[DFT (r2SCAN)] Ba3GeO in Pm-3m, on the lattice of Ba3SnO: shear modulus (Hill average) = 24.18 GPa, Young's modulus (Hill average) = 58.46 GPa, elastic constant C11 = 66.14 GPa, elastic constant C12 = 17.13 GPa, elastic constant C44 = 23.96 GPa, Poisson's ratio (Hill average) = 0.209
[PET-OMat-S (machine-learned potential)] Ta-Ni-Pt compound Ta₈Ni₃Pt in Ibam, #72: shear modulus (Hill average) = 79.45 GPa, Young's modulus (Hill average) = 211.9 GPa, highest zone-centre vibration of the computed cell = 328.0 cm⁻¹, energy relative to the P422 order = -2.277 meV/atom, Poisson's ratio (Hill average) = 0.334, longitudinal speed of sound in a polycrystal = 4.522 km/s
[SevenNet-0 (machine-learned potential)] Ti-Ni-Au compound TiNi₂Au in P4/mmm, #123: shear modulus (Hill average) = 43.95 GPa, Young's modulus (Hill average) = 120.3 GPa, elastic constant C11 = 211.7 GPa, elastic constant C12 = 127.8 GPa, elastic constant C13 = 130.2 GPa, elastic constant C33 = 174.9 GPa
[PET-MAD-S 1.6 (machine-learned potential)] Zr₃GeP in Cmcm, #63 (remark: doubtful: it relaxed to a cell whose proportions differ from the given one's by over 8%): shear modulus (Hill average) = 51.11 GPa, Young's modulus (Hill average) = 133.5 GPa, Poisson's ratio (Hill average) = 0.306, longitudinal speed of sound in a polycrystal = 5.437 km/s, transverse speed of sound in a polycrystal = 2.873 km/s, elastic Debye temperature = 350.9 K
[PET-OMat-S (machine-learned potential)] Co-Pt-Cu compound Co₂Pt₂Cu₃ in I4mm, #107: shear modulus (Hill average) = 72.27 GPa, Young's modulus (Hill average) = 189.7 GPa, elastic constant C11 = 293.0 GPa, elastic constant C12 = 89.37 GPa, elastic constant C13 = 143.8 GPa, elastic constant C33 = 191.4 GPa
[PET-MAD-S 1.6 (machine-learned potential)] Hg-In-Ga compound Hg₂InGa₄ in C2/m, #12: shear modulus (Hill average) = 6.92 GPa, Young's modulus (Hill average) = 19.80 GPa, Poisson's ratio (Hill average) = 0.430, longitudinal speed of sound in a polycrystal = 2.525 km/s, transverse speed of sound in a polycrystal = 0.885 km/s, elastic Debye temperature = 108.0 K
[DFT (PBEsol)] Zr₃Te₂Se in R32, #155: shear modulus (Hill average) = 66.57 GPa, Young's modulus (Hill average) = 166.6 GPa, elastic constant C11 = 156.4 GPa, elastic constant C12 = 66.32 GPa, elastic constant C13 = 91.91 GPa, elastic constant C33 = 215.3 GPa
[DFT (PBEsol)] In₆AsN₅ in P31m, #157: shear modulus (Hill average) = 45.27 GPa, Young's modulus (Hill average) = 120.1 GPa, elastic constant C11 = 178.6 GPa, elastic constant C12 = 88.08 GPa, elastic constant C13 = 75.37 GPa, elastic constant C33 = 199.8 GPa
[SevenNet-l3i5 (machine-learned potential)] TaV2C2 in Cmc21: shear modulus (Hill average) = 92.72 GPa, Young's modulus (Hill average) = 250.1 GPa, Poisson's ratio (Hill average) = 0.348, longitudinal speed of sound in a polycrystal = 6.474 km/s, transverse speed of sound in a polycrystal = 3.122 km/s, elastic Debye temperature = 473.9 K
[MACE-MPA-0 (machine-learned potential)] lead nickel oxide PbNiO₃ in Pm3̄m, #221: shear modulus (Hill average) = 61.74 GPa, Young's modulus (Hill average) = 160.2 GPa, elastic constant C11 = 208.3 GPa, elastic constant C12 = 92.98 GPa, elastic constant C44 = 64.61 GPa, Poisson's ratio (Hill average) = 0.297
[SevenNet-0 (machine-learned potential)] AuBa₂O₂F in R3̄m, #166: shear modulus (Hill average) = 8.13 GPa, Young's modulus (Hill average) = 23.06 GPa, elastic constant C11 = 66.88 GPa, elastic constant C12 = 53.68 GPa, elastic constant C13 = 35.01 GPa, elastic constant C33 = 52.20 GPa
[PET-OMAD-S (machine-learned potential)] Hg₂GeTe₄ in I4̄2m, #121: shear modulus (Hill average) = 9.62 GPa, Young's modulus (Hill average) = 25.12 GPa, elastic constant C11 = 32.22 GPa, elastic constant C12 = 10.35 GPa, elastic constant C13 = 20.22 GPa, elastic constant C33 = 31.21 GPa
[rev-vdW-DF2] In₂TeS₄ in C2/m, #12: shear modulus (Hill average) = 11.12 GPa, Young's modulus (Hill average) = 28.18 GPa, Poisson's ratio (Hill average) = 0.267
[MACE-MPA-0 (machine-learned potential)] titanium cobalt germanide TiCoGe in P6̄2m, #189: shear modulus (Hill average) = 71.13 GPa, Young's modulus (Hill average) = 188.7 GPa, elastic constant C11 = 248.8 GPa, elastic constant C12 = 122.4 GPa, elastic constant C13 = 157.8 GPa, elastic constant C33 = 263.8 GPa
[SevenNet-0 (machine-learned potential)] GaAgSO in Pc, #7, P1 order with 50% unlike pairs: shear modulus (Hill average) = 18.19 GPa, Young's modulus (Hill average) = 49.31 GPa, highest zone-centre vibration of the computed cell = 614.0 cm⁻¹, energy relative to the I212121 order = 2.454 meV/atom, Poisson's ratio (Hill average) = 0.355, longitudinal speed of sound in a polycrystal = 3.917 km/s
[MACE-MPA-0 (machine-learned potential)] Nb-V-Cr compound Nb₂VCr in P4/mmm, #123: shear modulus (Hill average) = 28.16 GPa, Young's modulus (Hill average) = 80.60 GPa, elastic constant C11 = 329.9 GPa, elastic constant C12 = 128.1 GPa, elastic constant C13 = 132.0 GPa, elastic constant C33 = 312.5 GPa